crystal	symmetry	system	functional	density of electronic states g(E) within roughly 0.2 eV on either side of the Fermi level [states/eV per atom]
LaPtGa2	-	(001) slab, thickness ≈ 9 Å, indices referred to the ordered cell	HISS	0.745
Nb2S(100)	P4/nmm	film 6.7 angstroms in thickness	r2SCAN meta-GGA	0.976
NbCo2Al3(110)	P4/mmm	film 8.0 angstroms in thickness	HSE06 hybrid DFT	0.464
Sr2YCu3O6	P4/mmm	(101) surface, 3.6 Å film	r2SCAN meta-GGA	1.243